Calculated properties

* Ba3Ti2O7 (Imm2): LDA+U effective mass of electrons 0.91 m_e
* monoclinic Cu2SiS3, shear strain of +5.4% between the [100] and [010] directions: r2SCAN+D3(BJ)-ATM effective mass of electrons 0.28 m_e
* Ruddlesden-Popper Sr2TiO4 (I4/mmm), +1.5% biaxial strain in the (001) plane: DFT-LDA (remark: doubtful) effective mass of electrons 0.61 m_e
* CoAlCl6 (C2/c): SCAN+rVV10 (remark: doubtful) effective mass of electrons 4.64 m_e
* ZnGa2SnO6 (R3), uniaxial strain ε = +1% along [11-20]: DFT-LDA effective mass of electrons 0.20 m_e
* BaZn2O3 (Immm): optB88-vdW effective mass of electrons 0.29 m_e
* C4H5BrN2O (P-1), at p = 1 GPa: rVV10 effective mass of electrons 3.19 m_e
* InAlPSb (P222_1): DFT (PBEsol) effective mass of electrons 0.08 m_e
* CsRbSb2O5 (P1), constrained to the CsRbBi2O5 lattice: DFT (PBEsol) effective mass of electrons 1.57 m_e
* NaCaCoH6 (F-43m), constrained to the NaSrCoH6 lattice: SCAN effective mass of electrons 0.75 m_e
* Hf2Sn3S4Se6 (P3m1): DFT-LDA effective mass of electrons 0.49 m_e
* LaFAt2 (R3m): r2SCAN+D3(BJ) effective mass of electrons 1.08 m_e
* NaMgBiI6 (P312): MN15-L effective mass of electrons 0.73 m_e
* Cu2HgSiS2TeSe (P1), (001) in-plane biaxial strain of -4.5%, no out-of-plane cell relaxation: DFT (PBEsol) effective mass of electrons 0.13 m_e
* α-B (R-3m), -1.6% uniaxial strain along [11-20]: TASK effective mass of electrons 0.53 m_e [observed: unstrained B (β-rhombohedral, R-3m): electron mass = 4.5 m_e]
* InGaAl8As4P6 (Pm), (001) in-plane biaxial strain of +1.5%, no out-of-plane cell relaxation: WC (remark: doubtful) effective mass of electrons 0.33 m_e